{"compound": "ZnGa2SiO6", "space_group": "P-3m1", "method": "PBEsol+U+D3(BJ)", "volume [Å^3/atom]": 10.5}